Computed values

formula & system & theory & remark & nuclear quadrupole coupling constant C_Q of ¹⁷O [MHz] \\
\hline
melt-quenched amorphous InGaZnO₄ (quench rate 270 K/ps) & O atom (bonded to 3 Ga; 3.75 Å from the defect) at interstitial H (charge -1; as a hydroxyl; nearest metals In at 2.5 Å, In at 2.5 Å, In at 2.8 Å, Zn at 2.8 Å and In at 3.0 Å) & HSE06 on r²SCAN geometries & such values missed their lab check; a learned potential made the glass; metals trap two of the electrons, and in HSE06 such forms are almost never as stable as charge +1 & 6.67 \\